Calculated properties

1. Hf2CoNiPt2Si4 (Cm): GGA-PBE (remark: doubtful: it includes the strain energy of another functional's geometry) ΔE_mix vs. Cm Hf₂CoNi₃Si₄ and Cm Hf₂CoPt₃Si₄ -7.004 meV atom⁻¹